Simulation summary

An O atom (bonded to 1 In, 2 Ga and 1 Zn; 3.33 Å from the defect) at an O vacancy (charge +2; the missing O was bonded to 2 In and 1 Ga; nearest metals Ga at 2.0 Å, In at 2.4 Å, In at 2.4 Å, Zn at 3.1 Å and Ga at 3.3 Å) in amorphous mixed oxide of indium, gallium and zinc in the atomic proportions 2:1:2 was studied in LAK on r2SCAN geometries (remark: such values missed their lab check; a learned potential made the glass), where its nuclear quadrupole coupling constant C_Q of ¹⁷O equals 1.18 MHz. Within r2SCAN, an O atom (bonded to 2 In and 2 Zn; 3.79 Å from the defect) at interstitial H (charge +1; as a hydroxyl; nearest metals Zn at 2.2 Å, Zn at 2.5 Å, In at 2.6 Å, In at 2.6 Å and In at 2.8 Å) in amorphous indium-zinc oxide (1:2 In:Zn) (remark: such values missed their lab check; a learned potential made the glass) is found to have a nuclear quadrupole coupling constant C_Q of ¹⁷O of 3.14 MHz and an asymmetry η_Q of the quadrupole coupling tensor of 0.69. Within r2SCAN, an O atom (bonded to 2 Ga and 1 Zn; 1.60 Å from the defect) at interstitial H (charge +1; as a hydroxyl; nearest metals Ga at 2.3 Å, Zn at 2.4 Å, Ga at 2.5 Å, Ga at 2.5 Å and Zn at 2.6 Å) in amorphous gallium-zinc oxide (2:1 Ga:Zn) (remark: such values missed their lab check; a learned potential made the glass; the sign means little, as η is near 1) is found to have a nuclear quadrupole coupling constant C_Q of ¹⁷O of -3.80 MHz and an asymmetry η_Q of the quadrupole coupling tensor of 0.95. Within r2SCAN, an O atom (bonded to 3 Ga; 3.06 Å from the defect) (the higher in coupling of 2 such) at an O vacancy with one H 3.0 Å away (charge -1; as H on metal; the missing O was bonded to 3 Ga; the metals nearest to the vacant site are Ga at 1.5 Å, Ga at 1.8 Å, Ga at 2.3 Å, Ga at 3.2 Å and Ga at 3.5 Å) in amorphous Ga2O3 (remark: such values missed their lab check; a learned potential made the glass; metals trap two of the electrons) is found to have a nuclear quadrupole coupling constant C_Q of ¹⁷O of 4.99 MHz and an asymmetry η_Q of the quadrupole coupling tensor of 0.38. Within LAK on r2SCAN geometries, an O atom (bonded to 2 Ga and 2 Zn at 1.87 to 2.22 Å) in amorphous gallium-zinc oxide (5:1 Ga:Zn) (pristine structure from quench run 5) (remark: such values missed their lab check; a learned potential made the glass; the sign means little, as η is near 1) is found to have a nuclear quadrupole coupling constant C_Q of ¹⁷O of -3.16 MHz. An O atom (bonded to 4 Ga; 3.96 Å from the defect) at interstitial H (charge +1; as a hydroxyl; nearest metals Ga at 2.3 Å, Ga at 2.5 Å, Ga at 2.6 Å, Ga at 2.7 Å and Ga at 2.9 Å) in amorphous indium-gallium oxide (1:5 In:Ga) was studied in r2SCAN (remark: such values missed their lab check; a learned potential made the glass), where its nuclear quadrupole coupling constant C_Q of ¹⁷O equals -2.32 MHz and its asymmetry η_Q of the quadrupole coupling tensor equals 0.83. Within r2SCAN, an O atom (neighbours Ga at 1.84 Å (which has 4 O), Ga at 2.06 Å (5 O), In at 2.38 Å (6 O), In at 2.45 Å (6 O); 2.3 Å from the defect) at an O vacancy with one H 5.5 Å away (charge +1; as H on metal; the missing O was bonded to 1 In and 2 Ga; the metals nearest to the vacant site are Ga at 1.8 Å, Ga at 2.1 Å, In at 2.3 Å, Ga at 2.8 Å and Ga at 3.3 Å) in amorphous mixed oxide of indium, gallium and zinc in the atomic proportions 2:3:1 (remark: such values missed their lab check; a learned potential made the glass) is found to have a nuclear quadrupole coupling constant C_Q of ¹⁷O of -3.46 MHz and an asymmetry η_Q of the quadrupole coupling tensor of 0.35. Within LAK on r2SCAN geometries, an O atom (bonded to 1 In and 2 Ga; 3.93 Å from the defect) at an O vacancy holding two H (charge +2; as one H on metal and a hydroxyl; the missing O was bonded to 2 In and 1 Ga; nearest metals Ga at 1.9 Å, In at 2.2 Å, In at 2.2 Å, In at 3.4 Å and In at 3.7 Å) in amorphous In-Ga oxide (In:Ga = 2:1) (remark: such values missed their lab check; a learned potential made the glass) is found to have a nuclear quadrupole coupling constant C_Q of ¹⁷O of 5.81 MHz.